Y4LaIn3O12 in P-1 by OFR2 (remark: doubtful: it includes the strain energy of another functional's geometry) -> formation energy -2.9 eV/atom
KLaSiSe2S2 in P21 by HSE06 -> formation energy -1.5 eV/atom
AgInP2SeS5 in P1 by rev-vdW-DF2 -> formation energy -0.4 eV/atom
indium(III) oxide in Cmc21 by rSCAN (remark: doubtful: it includes the strain energy of another functional's geometry) -> formation energy -1.5 eV/atom [expt.: In2O3 (cubic, Ia-3): formation enthalpy -925.79 kJ/mol, or -1.919 eV/atom (298.15 K)]
In2SnGeSe4 in P2/m by SOGGA -> formation energy -0.4 eV/atom
ordered Ir2Mg0.5Zn0.5Al in I4/mmm by r2SCAN -> formation energy -0.7 eV/atom
Co3AgCu4 in Pmm2 by r2SCAN (remark: doubtful: it includes the strain energy of another functional's geometry) -> formation energy 0.2 eV/atom
Ti2Ir3CuSi4 in P-4m2 by PBEsol -> formation energy -0.6 eV/atom
HfCo4Al5 in P4/mmm by r2SCAN -> formation energy -0.5 eV/atom
BaTi2SnO6 in P4/mmm by SevenNet-0 (machine-learned potential) -> formation energy -2.7 eV/atom
Y2Ag2Cd3 in C2/m by PBEsol -> formation energy -0.3 eV/atom
Y2Pt4PbGa in P312 by r2SCAN -> formation energy -1.0 eV/atom
Mg4Zr4NiPd7 in Cm by r2SCAN -> formation energy -0.6 eV/atom
Ca2ScBiO6 in R-3 by TPSS -> formation energy -2.5 eV/atom
Y2In2SeS5 in Cm by optPBE-vdW (remark: doubtful: it includes the strain energy of another functional's geometry) -> formation energy -1.4 eV/atom
NaTaO2 in P63/mmc by SevenNet-0+D3(BJ) (machine-learned potential) -> formation energy -2.3 eV/atom
IrRh4 in I4/m by HSE06 -> formation energy 0.0 eV/atom
Rb3CoH6 in Fm-3m by r2SCAN -> formation energy -0.3 eV/atom
ScAlTa2O8 in P2 by MACE-MPA-0 (machine-learned potential) -> formation energy -3.2 eV/atom
Bi5As4Te in Immm by PBEsol -> formation energy 0.0 eV/atom
Ir2Pb in Pnma by LDA -> formation energy 0.5 eV/atom
InAl2Ga2N3As2 in Cm by r2SCAN -> formation energy -0.5 eV/atom
CaMg2S3 in C2/m by PET-OMAD-S (machine-learned potential) -> formation energy -1.7 eV/atom
LaCo in Cmcm by PBEsol -> formation energy -0.1 eV/atom